DFT results

We ran r²SCAN on BaNb3O7N in Cm and found that its mean Ba Bader volume is 26.2 Å³, its mean Nb Bader volume is 9.7 Å³, its mean O Bader volume is 15.3 Å³ and its mean N Bader volume is 15.3 Å³. We ran r2SCAN+U on CeSc3(BO3)4 in R32 and found that its mean Ce Bader volume is 18.0 Å³, its mean Sc Bader volume is 8.4 Å³, its mean B Bader volume is 1.5 Å³ and its mean O Bader volume is 14.4 Å³. When TaNbMnB4 in Imm2 is calculated with r²SCAN, the mean Ta Bader volume is 12.6 Å³, the mean Nb Bader volume is 11.0 Å³, the mean Mn Bader volume is 10.1 Å³ and the mean B Bader volume is 8.6 Å³. When La4ScSb5 in I4/mmm is calculated with r2SCAN+rVV10, the mean La Bader volume is 24.0 Å³, the mean Sc Bader volume is 14.3 Å³ and the mean Sb Bader volume is 44.2 Å³. When Li3LuAs2 in P-3m1 is calculated with r²SCAN, the mean Li Bader volume is 3.5 Å³, the mean Lu Bader volume is 15.4 Å³ and the mean As Bader volume is 37.4 Å³. We ran r²SCAN on Cu2ZrTeSe2 in C2/m and found that its mean Cu Bader volume is 14.4 Å³, its mean Zr Bader volume is 14.1 Å³, its mean Te Bader volume is 36.5 Å³ and its mean Se Bader volume is 27.8 Å³. When Ti2C in P-3m1 is calculated with r²SCAN, the mean Ti Bader volume is 13.2 Å³ and the mean C Bader volume is 13.4 Å³. When La5Ge6 in Cmmm is calculated with r²SCAN, the mean La Bader volume is 25.2 Å³ and the mean Ge Bader volume is 27.0 Å³. We ran r²SCAN on Zr2NbAu in P4/mmm and found that its mean Zr Bader volume is 16.2 Å³, its mean Nb Bader volume is 21.9 Å³ and its mean Au Bader volume is 25.6 Å³. We ran r²SCAN on BaSi(PO4)2 in R-3m and found that its mean Ba Bader volume is 27.3 Å³, its mean Si Bader volume is 2.4 Å³, its mean P Bader volume is 2.6 Å³ and its mean O Bader volume is 15.0 Å³. We ran r2SCAN+U on RbHg2UI6 in R-3 and found that its mean Rb Bader volume is 30.9 Å³, its mean Hg Bader volume is 47.5 Å³, its mean U Bader volume is 20.7 Å³ and its mean I Bader volume is 51.4 Å³. When La3NiAg in C2/m is calculated with r²SCAN, the mean La Bader volume is 27.7 Å³, the mean Ni Bader volume is 23.9 Å³ and the mean Ag Bader volume is 31.4 Å³. We ran r2SCAN+rVV10 on Sr3Y3MgSe8 in R-3m and found that its mean Sr Bader volume is 19.1 Å³, its mean Y Bader volume is 15.5 Å³, its mean Mg Bader volume is 6.4 Å³ and its mean Se Bader volume is 37.9 Å³. We ran r²SCAN on Na2ZnPH in P2_1/m and found that its mean Na Bader volume is 9.8 Å³, its mean Zn Bader volume is 14.8 Å³, its mean P Bader volume is 35.1 Å³ and its mean H Bader volume is 15.1 Å³. We ran r2SCAN+rVV10 on SrThI6 in C2/c and found that its mean Sr Bader volume is 20.3 Å³, its mean Th Bader volume is 22.9 Å³ and its mean I Bader volume is 54.5 Å³. When Cs5SbS4F2 in Amm2 is calculated with r2SCAN+rVV10, the mean Cs Bader volume is 38.8 Å³, the mean Sb Bader volume is 19.5 Å³, the mean S Bader volume is 39.7 Å³ and the mean F Bader volume is 18.9 Å³.